Calculations on Ir(111) surface under thermal ALD of Ir with IrH(CO)4, O2 and NH3 supplied in turn (doses: 10 Pa for 2 s then 100 Pa for 10 s then 100 Pa for 10 s, with 5 s purges) with a mean-field microkinetic model on optB88-vdW//rev-vdW-DF2 (worse than guessing on published processes) (remark: this model missed its lab check; the model has no sink for the precursor's carbon, so any that stays limits growth; unlimited, CVD-like growth from an endless supply of gas; the outcome rests on a by-product's vapour pressure, which is very unsure) yield a net Ir deposition per ALD cycle at 400 °C of 120000 atoms/nm².
With ωB97M-V//ωB97X-D3(BJ), we obtain for the gas-phase dissociation AlMe2(AsH3) → AlMe2 + AsH3 (remark: not checked against measurements) a bond strength (BDE, 0 K) of 0.23 eV.
With harmonic transition-state theory on optB88-vdW//rev-vdW-DF2, we obtain for the reaction Ru(tmm)(CO)3* → Ru(CH2C(CH)CH2)(CO)3* + H* on Ru(10-15) (tmm: trimethylenemethane) (remark: the same calculation in rev-vdW-DF2 missed its lab check on barriers; it probably has a faster way to split) a log₁₀ of the forward rate constant kf (s⁻¹) at 200 °C of 6.2, a log₁₀ of the forward rate constant kf (s⁻¹) at 300 °C of 7.5, a log₁₀ of the forward rate constant kf (s⁻¹) at 400 °C of 8.5, a log10 of the reverse rate constant in s⁻¹ at 300 °C, per site at unit coverages of 0.6 and a log10 of the reactive uptake coefficient per gas-surface collision at T = 300 °C of 0.0.
With r2SCAN-D4/SMD//B3LYP-D4 with 12 explicit outer waters, we obtain for the aqueous acid–base equilibrium [Zn(C6H6O7)(H2O)3] ⇌ H⁺ + [Zn(C6H5O7)(H2O)3]⁻ (ligand, in any protonation state: citrate) (remark: the same calculation in ωB97M-V/SMD missed its lab check; the method's mean absolute error on like measurements is 2.6 log units) a −log₁₀ Ka (T = 25 °C) of 1.3.
Calculations on the gas-phase ion-pair formation e⁻ + MnH(CO)4 → MnH(CO)3⁻ + CO⁺ + e⁻ with ωB97M-V//ωB97X-D3(BJ) (remark: not checked against measurements; the double hybrid and the other functionals disagree; spin-contaminated) yield a 0 K thermochemical threshold energy of 14.09 eV.
With vdW-DF2, we obtain for C2H4 adsorbed on bare cubic TaN(100), distorted (coverage 0.65 per nm², intact) (remark: the same calculation in r2SCAN+rVV10 missed its lab check; the thin slab distorts; the surface is metastable, as it has a lower form) an energy of adsorption, negative when adsorption is favorable of -1.08 eV.
Calculations on a 4% biaxially stretched free-standing 2H-MoS2 monolayer containing one molybdenum monovacancy with dielectric-dependent range-separated hybrid r2SCAN (remark: such values missed their lab check) yield a (+1/0) level relative to the valence band maximum of 0.10 eV, a (+1/0) level's depth below the conduction band minimum of 1.66 eV, a Fermi-level position of the +1/0 charge-state transition, with the vacuum level as zero of -6.26 eV, a (0/-1) level relative to the valence band maximum of 1.06 eV, a (0/-1) level's depth below the conduction band minimum of 0.70 eV and a Fermi-level position of the 0/-1 charge-state transition, with the vacuum level as zero of -5.31 eV.
Calculations on orthorhombic antipolar HfO2 (space group No. 61, Pbca) containing dysprosium on 18.8% of its cation sites and charge-balancing oxygen vacancies on 4.69% of its O sites (unstressed, disorder represented by a single Hf26Dy6O61 quasirandom cell) with r2SCAN+rVV10 (remark: not checked against measurements; the polar phase is strongly distorted; a more distorted form of the stress-free antipolar phase is lower) yield an E − E_Pca2_1 of 2.8 meV per formula unit.
Calculations on substitutional Ta on one Si site 2.5 Å below the Si-terminated (112) surface of tetragonal MoSi2 with rev-vdW-DF2 (remark: this method missed its lab check on pure metals) yield a formation energy of substitutional Ta on the Si site (referenced to the elemental solids) of 1.22 eV and an energy change on moving the impurity to this site from an equivalent site 4.4 Å below the surface of -0.35 eV.
With transition-state theory on r2SCAN+rVV10, we obtain for the reaction Ru(tmm)(CO)3 → Ru(tmm)(CO)2* + CO (Ru(tmm)(CO)3 = tricarbonyl(trimethylenemethane)ruthenium) at a full inhibitor layer of HCOOH (bound by HCOOH + OH* → CHO2* + H2O; 4.1 per nm²) on amorphous SiO2 film surface with an areal OH density of 4.1/nm² (A = 1.45 nm², P = 10 Pa) (remark: not checked against measurements; an unconfirmed saddle; one patch of a glass that a learned potential made; the separated products may be too high; the slab has a lower form; with estimated vibrations) a log10 of the net rate per site in s⁻¹ at 150 °C, ignoring competing reactions of -17.3, a log10 of the net rate per site in s⁻¹ at 250 °C, ignoring competing reactions of -14.3 and a log10 of the net rate per site in s⁻¹ at 350 °C, ignoring competing reactions of -12.3.
With r2SCAN+rVV10, we obtain for BuPO3H2 adsorbed on bare Cu2O(111) (coverage 0.81 per nm², intact) a deformation energy of the substrate of 0.57 eV, a ΔE_def of the adsorbate of 0.46 eV, an adsorbate-surface interaction energy relative to the deformed fragments of -3.51 eV and a dispersion component of the adsorption energy from the nonlocal correlation functional of -0.50 eV.
Calculations on a complex of the fluorine interstitial and a vacancy in silicon (charge 0, spin 1/2, about Cs symmetry, nucleus: Si with 4 Si at 2.35 to 2.36 Å, 5.82 Å from the atom with the most spin) with DD-PBE0 on HSE06 geometries yield a spin density integrated over the atom's Voronoi cell of 0.019 electrons.
Calculations on the reaction O-[C3H9Si]* + MoOCl4 → O-MoCl4(O[C3H9Si])* at a full inhibitor layer of (dimethylamino)trimethylsilane (bound by SiMe3(NMe2) + H* → SiC3H9* + C2H7N; 2.7 per nm²) on amorphous Al2O3 film surface with an areal OH density of 7.2/nm² (A = 1.11 nm² per cell) with r2SCAN+rVV10 (remark: not checked against measurements; one patch of a glass that a learned potential made; the slab has a lower form) yield an energy of the adsorbed products relative to the separated reactants of -1.01 eV.
Calculations on gaseous NiMe (name: methylnickel) with ωB97M-V//ωB97X-D3(BJ) yield a ground-state multiplicity of 2.
With r2SCAN+rVV10, we obtain for Hf0.5Zr0.5O2 in the tetragonal P42/nmc structure with Sb replacing 6.25% of the cations, charge-balanced by vacancies on 1.56% of the O sites (unstressed, disorder represented by a single Hf15Zr15Sb2O63 quasirandom cell) (remark: the tetragonal cell is distorted, and is tetragonal only on average) an effective coordination number of O of 3.3 and a mean bond length of oxygen atoms of 2.139 Å.
With rev-vdW-DF2, we obtain for adsorbed Si3H8 + adsorbed Cl → adsorbed SiH3SiH2SiH2 + adsorbed HCl on Si-terminated NiSi2(111) a Si-H bond length in the transition state (breaking bond) of 1.87 Å, a hydrogen-chlorine distance in the activated complex (bond being formed) of 1.59 Å, a ν‡ (magnitude of the imaginary frequency, fixed slab) of 851 cm-1, a q_ads(TS), net Bader charge of -0.30 e and a zero-point energy correction to the forward activation energy of -0.12 eV.